## adsorbed GeCl2 on alpha-cristobalite SiO2(101), 4.9 single SiOH/nm², adsorbed without dissociation, 0.61/nm²
ωB97M-V//r2SCAN+rVV10 results
remark: the same calculation in r2SCAN+rVV10 missed its lab check
adsorption energy, negative when adsorption is favourable: -0.91 eV

## acetylacetone (enol) adsorbed on Si(100)-(2×1), with one NH2 and one H on each dimer, and every NH2 on the same side of the row, adsorbed without dissociation, 0.85/nm²
RPBE-D3//r2SCAN+rVV10 results
remark: not checked against measurements; at best metastable, as a reacted form is lower in r2SCAN+rVV10
adsorption energy, negative when adsorption is favourable: -0.54 eV